Calculated properties

MS2 gives an atomically thin sheet of WTe2 (tungsten ditelluride) an ionisation energy of 4.84 eV.

GGA-PBEsol gives an atomically thin sheet of HfSSe an ionisation energy of 5.73 eV.

HSE06@PBE gives an atomically thin sheet of SnBiSbTe4 (biaxial in-plane strain ε = -1.5%) (remark: doubtful: the step to a band edge, which was taken from another method's bands, may not hold here) an ionisation energy of 4.76 eV.

HSE06@PBE gives an atomically thin sheet of ZrSn2S6 (biaxial in-plane strain ε = +1%) an ionisation energy of 7.31 eV.

r2SCAN+D3(BJ) gives an atomically thin sheet of CaI2 (calcium iodide) an ionisation energy of 7.04 eV.

HSE gives an atomically thin sheet of SnBiSbSe4 (remark: doubtful) an ionisation energy of 5.61 eV.

r²SCAN predicts that an atomically thin sheet of In4TeSeS2 (remark: doubtful) has an ionisation energy of 5.91 eV.

GGA-PBE predicts that an atomically thin sheet of VSSe has an ionisation energy of 5.72 eV.

GGA-PBEsol gives an atomically thin sheet of WSe2 (tungsten diselenide) an ionisation energy of 5.15 eV.

GGA-PBE gives an atomically thin sheet of W2TiS5Se (remark: doubtful) an ionisation energy of 5.87 eV.

GGA-PBEsol predicts that an atomically thin sheet of MoS2 (molybdenum disulfide) (in the MoSe2 lattice) has an ionisation energy of 5.73 eV.

DFT-LDA predicts that an atomically thin sheet of GeBiInS4 (remark: doubtful) has an ionisation energy of 6.04 eV.

GGA-PBEsol predicts that an atomically thin sheet of SnLaSbTe4 (remark: doubtful) has an ionisation energy of 6.02 eV.

DFT-LDA gives an atomically thin sheet of BN (boron nitride) (biaxial in-plane strain ε = +1.5%) an ionisation energy of 6.27 eV.

GGA-PBE predicts that an atomically thin sheet of In4TeS3 (biaxial in-plane strain ε = +1%) (remark: doubtful) has an ionisation energy of 5.60 eV.

GGA-PBEsol gives an atomically thin sheet of SbOBr (antimony oxybromide) an ionisation energy of 6.63 eV.

GGA-PBEsol predicts that an atomically thin sheet of MoTe2 (molybdenum ditelluride) (+0.8% in-plane uniaxial strain perpendicular to the shortest lattice vector) has an ionisation energy of 4.95 eV.

GGA-PBE gives a sheet of Mo2SSe3 (-0.75% biaxial strain in its plane) (remark: doubtful) an ionisation energy of 5.62 eV.

GGA-PBEsol gives an atomically thin sheet of Ga2TeSe (remark: doubtful) an ionisation energy of 5.43 eV.

HSE predicts that an atomically thin sheet of InAl2GaSe6 (biaxial in-plane strain ε = +3.6%) (remark: doubtful) has an ionisation energy of 6.59 eV.

GGA-PBEsol predicts that an atomically thin sheet of Pb2SSe (remark: doubtful) has an ionisation energy of 4.32 eV.

r²SCAN predicts that an atomically thin sheet of BiSbSe3 (remark: doubtful) has an ionisation energy of 5.92 eV.

GGA-PBEsol gives a sheet of InS an ionisation energy of 6.42 eV.

HSE predicts that an atomically thin sheet of WMoS4 (biaxial in-plane strain ε = +0.75%) has an ionisation energy of 6.25 eV.